Calculated properties

compound	system	theory	remark	result
α-cristobalite SiO2(101) with 4.9 single silanols per nm²	O atom (in a molecule with no bond to the surface; bonded to C; accepting 2 H bonds from O) of intact adsorbed MeCHO, coverage 0.61 per nm²	r²SCAN+rVV10	at best metastable, as a reacted form is lower	bond length d(O-C) 1.22 angstrom; shortest H···acceptor distance among hydrogen bonds accepted from O 1.75 angstrom; height along the surface normal, measured from the adsorbate-free slab's topmost heavy atom 1.3 angstrom
gaseous acetylacetone (enol) (Hacac)	O atom (bonded to C; accepting an H bond from O), free gas-phase molecule	r²SCAN+rVV10	-	bond length d(O-C) 1.25 angstrom; H···acceptor distance of the hydrogen bond accepted from O 1.49 angstrom
Ru(0001), with a quarter layer of O in hcp hollows (2×2)	O atom (in C5CrO5; bonded to C, and to Ru of the surface; one of 2 alike) of reacted Cr(CO)6 (split into C5CrO5 (on Ru) and CO (on Ru)), coverage 0.99 per nm²	r²SCAN+rVV10	other products may be lower	bond length d(O-C) 1.23 angstrom; adsorbate–surface O–Ru bond length 2.12 angstrom; height along the surface normal, measured from the adsorbate-free slab's topmost heavy atom 0.9 angstrom
bare, unpassivated (001) surface of the monoclinic polymorph of HfO2	O atom (in C2H3O; bonded to C, and to Hf of the surface) of reacted acetic acid (split into C2H3O (on Hf and O) and OH (on Hf)), adsorption density 0.95 nm⁻²	r²SCAN+rVV10	the surface is metastable, as it has a lower form; other products may be lower	bond length d(O-C) 1.24 angstrom; adsorbate–surface O–Hf bond length 2.13 angstrom; height along the surface normal, measured from the adsorbate-free slab's topmost heavy atom 0.4 angstrom
Ir(111), with a quarter layer of O in fcc hollows (2×2)	O atom (in C6H5CoO; bonded to C, and to Ir of the surface) of reacted CoCp(CO)2 (split into C6H5CoO (on Ir) and CO (on Ir)), coverage 0.98 per nm²	r²SCAN+rVV10	other products may be lower	bond length d(O-C) 1.24 angstrom; adsorbate–surface O–Ir bond length 2.20 angstrom; height along the surface normal, measured from the adsorbate-free slab's topmost heavy atom 0.9 angstrom
β-Si3N4(0001) with 6.0 F and 6.0 NH per nm²	O atom (in C4H12HfO4; bonded to C and Hf; one of 2 alike) of reacted Hf(OMe)4 (turned into C4H12FHfO4 (with F from the slab, on Si)), adsorption density 0.67 nm⁻²	r²SCAN+rVV10	other products may be lower	bond length d(O-C) 1.39 angstrom; bond length d(O-Hf) 1.94 angstrom; height along the surface normal, measured from the adsorbate-free slab's topmost heavy atom 2.8 angstrom
clean (0001) surface of cobalt	O atom (in C5MoO5; bonded to C, and to Co of the surface; one of 2 alike) of reacted Mo(CO)6 (split into C5MoO5 (on Co) and CO (on Co)), adsorption density 1.19 nm⁻²	r²SCAN+rVV10	other products may be lower	bond length d(O-C) 1.21 angstrom; adsorbate–surface O–Co bond length 2.10 angstrom; height along the surface normal, measured from the adsorbate-free slab's topmost heavy atom 2.1 angstrom
pristine TiN(100)	O atom (bonded to C; 5.3 Å above the adsorbate-free surface's top heavy atom) of intact adsorbed Mo(CO)6, adsorption density 0.86 nm⁻²	r²SCAN+rVV10	-	bond length d(O-C) 1.14 angstrom